{"compound": "reaction IrCp(CO)2* → Ir(cyclo[CCHCHCHCH])(CO)2* + H* on Ir(211) precovered with 7.7 CO per nm²", "system": "periodic surface cell of 1.82 square nanometres", "method": "harmonic transition-state theory on optB88-vdW//rev-vdW-DF2", "remark": "the same calculation in rev-vdW-DF2 missed its lab check on clean surfaces' barriers; may be too fast, as any rise to the separated fragments isn't counted", "log10 of the reaction probability per collision from the gas (300 °C, if the layer doesn't block it)": 0.0}
{"compound": "Y2O3 with an amorphous structure", "system": "reaction Y-O + NH3 → Y-NH2 + H-O of one molecule with one Y-O bond, for one 2.21 Å bond chosen as representative, with 6 O around the Y under attack and 4 Y around the leaving O, at 94°, 106° and 132° to the bond", "method": "r²SCAN+rVV10", "remark": "a learned potential made the glass; other bonds change too; includes a lasting rearrangement of the glass", "zero-point correction to the energy of the molecule beside the bond before it reacts (relative to the free gas and the empty glass) [eV]": 0.09}
{"compound": "atomic Cl adsorbed on Si-terminated CoSi2(111) precovered with 4.0 (Cp) per nm²", "system": "periodic surface cell of 1.49 square nanometres", "method": "rev-vdW-DF2", "remark": "the surface itself rearranges; the layer rearranges into a lower form than its reference", "shortest bond from adsorbate Cl to surface Si [Å]": 2.16}
{"compound": "V_N near the Al2SiO5/GaN(0001) interface", "system": "GaN side of interface 2, the N-face (000-1) of GaN facing Al2SiO5, 0.8 Å in, 3 Ga and 1 Si neighbours", "method": "HSE06", "remark": "one site in one model; one charge is only metastable; includes a wider rearrangement of the stack; this method missed its lab check; includes rebonding", "mass-weighted displacement ΔQ between the charge states (+1/-1) [amu^½ Å]": 17.2}
{"compound": "ceria (CeO2)", "space_group": "No. 225", "system": "substitutional gadolinium on the cerium site (Gd_Ce)", "method": "r²SCAN with HSE06 band edges", "remark": "r2SCAN misplaces the host's 4f levels; the host's gap may be too narrow; the carriers probably lie mostly on the host's atoms; this method missed its lab check", "transition level above valence band (+2/+1) [eV]": 0.81, "transition level below conduction band (+2/+1) [eV]": 2.81, "transition level above valence band (+1/-1) [eV]": 0.84, "transition level below conduction band (+1/-1) [eV]": 2.78}
{"compound": "Al(N(CH3)2)3 adsorbed on Al-terminated RuAl(100) precovered with 6.2 CO per nm²", "system": "1.61 nm² cell", "method": "RPBE//rev-vdW-DF2", "remark": "the same calculation in rev-vdW-DF2 missed its lab check on clean surfaces; an adsorbed state may be short-lived; it binds differently on the clean surface", "change in adsorption energy from the clean surface (positive if weaker) [eV]": 2.07}
{"compound": "amorphous In-Ga-Zn-O (In:Ga:Zn = 1:4:1)", "system": "O atom (bonded to 1 In and 2 Ga at 1.84 to 2.17 Å), defect-free, melt-quenched sample 5", "method": "LAK on r²SCAN geometries", "remark": "such values missed their lab check; a learned potential made the glass", "quadrupole coupling C_Q of ¹⁷O [MHz]": 5.92}
{"compound": "a-Al2O3 between two W(110) contacts (6.2 extra O/nm²)", "system": "O atom (bonded to 3 Al at 1.70 to 1.86 Å; 2.7 Å from the defect's centre; 3.3 Å into the amorphous Al2O3 from the electrode's outer plane) at interstitial O (1.4 Å outside the electrode's outer plane) in a stack", "method": "r2SCAN", "remark": "one small model of the interface; the stack has a lower, rebuilt form", "Bader charge of O (ground state) [e]": -1.72, "gain of electrons on the atom with a core hole (in the bands within about 1 eV of the Fermi level)": 0.00}